Computed values

Task: estimate the r2SCAN result for BaInGa₂Sn [No. 44].
Answer: reflectivity at 450 nm 64 %, reflectivity at 550 nm 60 %, reflectivity at 633 nm 59 % and reflectivity at 650 nm 59 %

Q: What does r2SCAN give for ordered SrSn₁.₅Ge₀.₅ [No. 44]?
A: The reflectivity at 450 nm is 49 %, the reflectivity at 550 nm is 47 %, the reflectivity at 633 nm is 40 % and the reflectivity at 650 nm is 39 %.